DFT results

amorphous InGaZnO4 of low density (5.24 g/cm³), O atom (bonded to 1 Ga and 3 Zn; 4.00 Å from the defect) at interstitial H (charge -1; as H on metal; nearest metals Ga at 1.6 Å, Ga at 1.8 Å, Ga at 2.6 Å, Zn at 2.7 Å and Zn at 3.4 Å)
functional: r²SCAN
remark: such values missed their lab check; a learned potential made the glass; usually not the lowest form at this charge
nuclear quadrupole coupling constant C_Q of ¹⁷O: 2.42 MHz
quadrupolar asymmetry parameter η_Q: 0.45

*CHCHCHCHCHCH → *CHCHCHCHCHC + *H over Co(0001)
functional: rev-vdW-DF2
remark: not checked against measurements
surface reaction energy ΔE, each adsorbate in its own cell: -0.04 eV

amorphous In-Ga oxide (In:Ga = 3:1), In atom (bonded to 6 O; 2.55 Å from the defect) at an O vacancy (charge +2; the missing O was bonded to 2 In and 1 Ga; nearest metals In at 2.4 Å, In at 2.5 Å, Ga at 3.0 Å, In at 3.2 Å and Ga at 3.4 Å)
functional: r²SCAN
remark: such values missed their lab check, which had only other elements; a learned potential made the glass
C_Q (e²qQ/h) of ¹¹⁵In: 234 MHz
quadrupolar asymmetry parameter η_Q: 0.62

wurtzite AlN (P63mc), vacancy of Al next to a vacancy of N, charge +1, spin 1/2, about C1 symmetry, nucleus: Al with 4 N at 1.88 to 1.90 Å, 4.62 Å from the atom with the most spin
functional: HSE06
²⁷Al C_Q: 1.81 MHz
electric field gradient asymmetry parameter: 0.32
spin density integrated over the atom's Voronoi cell: 0.003 electrons
PAW-sphere s spin population of the atom: 0.001 electrons
p-orbital spin population in the atom's PAW sphere: 0.002 electrons
d-orbital spin population in the atom's PAW sphere: 0.001 electrons

Al1 As1, vanadium on the Al site, charge q = 0, 2S = 2, n_def = 1×10²⁰ cm⁻³, T = 300 K, BTE-RTA
functional: PBEsol (partly with r2SCAN force constants) + T-matrix and Boltzmann transport
remark: the same calculation in r2SCAN missed its lab check; leaves out scattering by the defect's spin or reorientation
ν at 50% cumulative κ_L: 1.7 THz
phonon mean free path (MFP) at which cumulative κ reaches 50% of the total: 330 nm

amorphous Al2O3 surface with an OH density of 7.2 nm⁻², reaction FC6H4NH2* → FC6H4NH2 at a full inhibitor layer of FC6H4NH2 (bound by FC6H4NH2 + OH* → C6H5NF* + H2O; 3.6 per nm²), lateral cell area: 1.11 nm²
functional: transition-state theory on HSE06-D3(BJ)//r2SCAN+rVV10
remark: r2SCAN+rVV10 missed its lab check on layers' densities and losses; no saddle was found; one patch of a glass that a learned potential made; the loss may only thin the layer; the slab has a lower form; with estimated vibrations
log10(net TOF / s⁻¹) at 150 °C, without competing reactions: 1.5
log10(net TOF / s⁻¹) at 250 °C, without competing reactions: 4.9
log10(net TOF / s⁻¹) at 350 °C, without competing reactions: 7.1
log10(net TOF / s⁻¹) at 450 °C, without competing reactions: 8.7

S1 Zn1 (F-43m), slip by 1/6[11-2] on the (111) plane, glide set
functional: LDA on r2SCAN geometries
remark: not checked against measurements
unstable stacking fault energy γ_usf with relaxation only normal to the slip plane: 885 mJ/m²
generalized stacking fault energy (GSFE) at the end of the slip path, relaxed only normal to the fault plane: 16.2 mJ/m²

aqueous half-reaction [V(OH)(H2O)5]²⁺ + e⁻ ⇌ [V(OH)(H2O)5]⁺
functional: r2SCAN-D4/SMD//B3LYP-D4 with 12 explicit outer waters
remark: the method's mean absolute error on like measurements is 0.30 V
standard redox potential (vs. SHE): -0.67 V

Co segregated to the Σ11 (332)[1-10] symmetric tilt GB in face-centred cubic Cu, on Cu sites, solute coverage 3.34 atoms/nm²
functional: r2SCAN + Landauer transport
remark: this method missed its lab check on pure metals' clean boundaries; the solute hardly binds there; the solute's site lies off the boundary plane; what a magnetic solute adds depends strongly on the functional; may not be converged
RA_doped − RA_clean: 0.098 fΩ m²
areal resistance: 0.280 fΩ m²
mean electron reflectivity: 23.9 %
Landauer conductance per unit cross-sectional area: 0.8537 ×10¹⁵ S/m²

amorphous SiO2 surface with an OH density of 4.1 nm⁻², etch step (*O)3SiF + HF(g) → (*O)2SiF2 + *OH (HF breaking the Si-O back bond), reactant-state bonds at one Si centre: r(Si–F) = 1.58 Å, r(Si–O) = 1.60/1.61/1.63 Å, cell area = 1.45 nm²
functional: r2SCAN+rVV10
remark: one patch of a glass that a learned potential made; one site of one small amorphous model; the reference surface relaxed to a lower form; the surface is metastable, as it has a lower form
Bader atomic charge of the reacting oxygen atom in the transition-state structure: -1.59 e
Bader atomic charge of the reacting silicon atom in the transition-state structure: 3.36 e
Bader atomic charge of the reacting fluorine atom in the transition-state structure: -0.79 e
Bader atomic charge of the reacting hydrogen atom in the transition-state structure: 0.69 e

hydroxylated m-HfO2(-111) slab with 2.3 singly coordinated and 2.3 bridge-bonded OH groups per nm² of surface, C atom (bonded to H and 2 C; one of 3 alike) of intact adsorbed MgCp2, at a coverage of 0.76/nm²
functional: r2SCAN ΔSCF on r2SCAN+rVV10 geometries
remark: not checked against measurements; partly dissociated, with a bond stretched by over 18%
ΔBE(C 1s) vs. C bonded to H, 2 C and Mg in MgCp2(g): -1.72 eV
initial-state part of the C 1s shift (relative to C bonded to H, 2 C and Mg in gaseous MgCp2): -0.38 eV
final-state (screening) part of the C 1s shift (relative to C bonded to H, 2 C and Mg in gaseous MgCp2): -1.34 eV

gas-phase reaction LaEt3 → LaEt2 + Et
functional: a collision-limit estimate on ωB97M(2)//PBE0-D3(BJ)
remark: not checked against measurements
log10 k_∞ (s⁻¹), upper bound, 200 °C: -8.7
log10 k_∞ (s⁻¹), upper bound, 300 °C: -3.6
log10 k_∞ (s⁻¹), upper bound, 400 °C: -0.1

N on O's site in amorphous In-Ga-Zn oxide (In:Ga:Zn = 3:1:1), at an O site originally bonded to Zn at 1.91 Å, Zn at 1.94 Å, In at 2.10 Å, Fermi level at the conduction band minimum, against ½N2 and ½O2
functional: HSE06
remark: a learned potential made the glass; not checked against measurements, and a related check on crystals missed; one site in one model; may include the glass's own relaxation; includes a lasting rearrangement of the glass
formation energy in charge state +1: 5.40 eV

beta-Si3N4, N monovacancy, charge-state-specific ground-state geometry
functional: HSE06
remark: not checked against measurements
relaxation volume in charge state -1 with the Fermi level at the valence band maximum: -2.9 Å3
relaxation volume in charge state -1 with the Fermi level at the conduction band minimum: -5.1 Å3
dΔE_f/dε for (001) in-plane biaxial strain (positive in tension), q = -1, ε_F = 0 at the VBM: 291 meV/%
dE_f/dε for uniaxial stress ∥ [100] (ε > 0 in tension, q = -1, E_F = E_VBM, min. over orientations): 20 meV/%
max ∂E_form/∂ε for [100] uniaxial stress, tension positive, maximum taken over orientations, charge state q = -1, ε_F = VBM: 148 meV/%

aqueous equilibrium [TiOCl3(OH)]²⁻ + Cl⁻ + H⁺ ⇌ [TiOCl4(H2O)]²⁻
functional: PBE0-D3(BJ)/SMD//B3LYP-D4 with 12 explicit outer waters
remark: not checked against measurements, and ωB97M-V/SMD's mean absolute error on binding constants is 1.8 log units
common logarithm of the reaction equilibrium constant at 25 °C: -1.6

dissociation of SiHCl* into SiH* and Cl* on the Si-terminated HfSi(210) surface (lattice parameters b < c < a)
functional: harmonic transition-state theory on optB88-vdW//rev-vdW-DF2
remark: the same calculation in rev-vdW-DF2 missed its lab check on barriers
log10 of the rate constant of the forward reaction in s⁻¹ at 200 °C: 12.0
log10 of the rate constant of the forward reaction in s⁻¹ at 300 °C: 12.1
log10 of the rate constant of the forward reaction in s⁻¹ at 400 °C: 12.2
lg(k_rev/s⁻¹) at 300 °C, site-normalised, unit coverages: 10.0